| crystal | symmetry | system | method | remark | result |
|---|---|---|---|---|---|
| Si4GeSn3 | R3m | - | r²SCAN | doubtful: it includes the strain energy of another functional's geometry | ΔHf 0.19 eV per atom |
| PbSi7C8 | P3m1 | - | SevenNet-0 (machine-learned potential) | - | volume 11.4 A^3/atom |
| B3AlN2P2 | P3m1 | - | PET-OMat-S (machine-learned potential) | - | elastic modulus C44 68.52 GPa; Poisson's ratio from the Hill-averaged bulk and shear moduli 0.261; isotropic aggregate VP 9.994 km/s; polycrystalline shear wave velocity 5.685 km/s; Debye temperature derived from elastic moduli 866.2 K |
| Co2InNi | Cmmm | - | PBEsol | - | volume 12.6 A^3/atom |
| Sr2SnZrO6 | Amm2 | at 2 GPa | vdW-DF-C09 | - | effective mass of electrons 0.31 m_e |
| InAlPSb | R3m | +1% biaxial strain parallel to (0001) | PBEsol | - | strain energy 2.039 meV atom⁻¹; half-trace of the in-plane stress tensor (compression negative) 1.202 GPa |
| BiInS3 | R3c | - | r²SCAN | - | mh* (harmonic average over directions) 0.804 m_e |
| CrNiSe2 | P-3m1 | at 7.5 GPa | HSE06 | - | largest single-site spin moment (m_max) 3.124 μ_B |
| Cd2Bi2Te5 | P-3m1 | under uniaxial strain of +1.5% in the [1-100] direction | rev-vdW-DF2 | - | volume 33.9 A^3/atom |
| In2GaAlAs4 | Pmm2 | - | GFN1-xTB (tight binding) | - | volume 24.5 A^3/atom |
| IrV3O6 | R3m | - | rSCAN | doubtful: it includes the strain energy of another functional's geometry | ΔHf -1.65 eV per atom |
| Mo12Pt2AgAl | P2/m | - | MACE-MPA-0 (machine-learned potential) | - | compression modulus 268 GPa |
| sphalerite-type CdTe | - | under uniaxial strain of +0.5% in the [111] direction | bond-order (force field) | - | strain energy 0.134 meV atom⁻¹; applied uniaxial stress (σ > 0 for tension) 0.252 GPa |
| perovskite SrMoO3 | Pm-3m | - | PET-MAD-S 1.6 (machine-learned potential) | - | compression modulus 173 GPa |
| HfGeO4 | P-4m2 | - | PBE | without LO-TO splitting | highest optical phonon frequency at Γ 708 cm⁻¹ |
| La2Au4AgSn | R-3m | - | MACE-MPA-0 (machine-learned potential) | - | ΔHf -0.67 eV per atom |